Computed values

iron aluminum germanide (Fe4AlGe) (C2/m) / DFT (r2SCAN) / logarithmic derivative of the magnetic moment with respect to volume: 0.68 / B: 151 GPa
Hf3FeRh2 intermetallic (P4/mmm) / DFT (r2SCAN) / logarithmic derivative of the magnetic moment with respect to volume: 2.37 / B: 172 GPa
MnAsSe (P21/c) / DFT (r2SCAN) / logarithmic derivative of the magnetic moment with respect to volume: 0.48 / B: 67.2 GPa
Sc3Zr intermetallic (P2_1/m) / DFT (r2SCAN) / logarithmic derivative of the magnetic moment with respect to volume: 0.04 / B: 64.1 GPa
scandium cobalt germanide (Sc2Co3Ge) (P6_3/mmc) / DFT (r2SCAN) / logarithmic derivative of the magnetic moment with respect to volume: 1.28 / B: 130 GPa
magnesium manganese vanadium oxide (MgMnV4O12) (C2) / r2SCAN+U / logarithmic derivative of the magnetic moment with respect to volume: -0.09 / B: 42.0 GPa
GdIn3 intermetallic (Pm-3m) / DFT (r2SCAN) / logarithmic derivative of the magnetic moment with respect to volume: 0.05 / B: 60.3 GPa
lanthanum manganese titanium oxide (LaMn3Ti4O12) (Im-3) / r2SCAN+U / logarithmic derivative of the magnetic moment with respect to volume: 0.02 / B: 209 GPa
scandium zirconium phosphide (ScZr2P) (Cmcm) / DFT (r2SCAN) / logarithmic derivative of the magnetic moment with respect to volume: 3.11 / B: 101 GPa
ZrTa2Mn9 intermetallic (R-3m) / DFT (r2SCAN) / logarithmic derivative of the magnetic moment with respect to volume: 1.76 / B: 89.8 GPa
yttrium chromium silicide (YCr6Si6) (Amm2) / DFT (r2SCAN) / logarithmic derivative of the magnetic moment with respect to volume: 3.57 / B: 85.0 GPa
silver cobalt fluoride (Ag2CoF6) (P4_2/mnm) / r2SCAN+U / logarithmic derivative of the magnetic moment with respect to volume: 0.11 / B: 85.8 GPa
Hf3FeRu2 (P4/mmm) / DFT (r2SCAN) / logarithmic derivative of the magnetic moment with respect to volume: 2.96 / B: 190 GPa
LaFeNi3Cu (P-6m2) / DFT (r2SCAN) / logarithmic derivative of the magnetic moment with respect to volume: 0.82 / B: 128 GPa
Ti3Cu2In3 intermetallic (P-62m) / DFT (r2SCAN) / logarithmic derivative of the magnetic moment with respect to volume: 6.87 / B: 108 GPa
La5Au2C2 (Pbam) / DFT (r2SCAN) / logarithmic derivative of the magnetic moment with respect to volume: 0.66 / B: 49.3 GPa
Pr4Bi3 intermetallic (I-43d) / r2SCAN+rVV10 (remark: 4f moments left out) / logarithmic derivative of the magnetic moment with respect to volume: 4.51 / B: 55.1 GPa
V5Te4 (C2/m) / DFT (r2SCAN) / logarithmic derivative of the magnetic moment with respect to volume: 0.79 / B: 50.4 GPa
EuZnSn intermetallic (Pnma) / DFT (r2SCAN) / logarithmic derivative of the magnetic moment with respect to volume: -0.03 / B: 49.7 GPa
magnesium manganese boride (MgMnB4) (Cmmm) / DFT (r2SCAN) / logarithmic derivative of the magnetic moment with respect to volume: 1.82 / B: 190 GPa
La9YMg2 intermetallic (P4/mmm) / DFT (r2SCAN) / logarithmic derivative of the magnetic moment with respect to volume: 4.35 / B: 27.0 GPa
Sc8RhGa2 (C2/m) / DFT (r2SCAN) / logarithmic derivative of the magnetic moment with respect to volume: 0.98 / B: 73.1 GPa
BaLa(BO3)2 (R-3) / DFT (r2SCAN) / logarithmic derivative of the magnetic moment with respect to volume: 0.14 / B: 71.6 GPa
Zr2V3Pt intermetallic (P6_3/mmc) / DFT (r2SCAN) / logarithmic derivative of the magnetic moment with respect to volume: 15.0 / B: 155 GPa